Computed values

r²SCAN molecular dynamics gives the nitrogen recoil atom in BN (h-BN structure, bonded to 3 B, 192-atom cell, 0 K, r2SCAN+rVV10 lattice parameters, PKA direction [0.16 -1 0.84 0.47] in four-index notation, 60° off-bond, 1.0 Å impact parameter on the N atom 4.2 Å ahead, individual trajectory, recoil energy 24.8 eV) a number of B lattice sites left unoccupied of 0.00, a number of N lattice sites left unoccupied of 1, a number of displaced atoms remaining (interstitial, off-site or antisite) of 2, a number of same-species replacements of 0.00 and a distance between the initial and final positions of the primary knock-on atom (PKA) of 3.8 Å.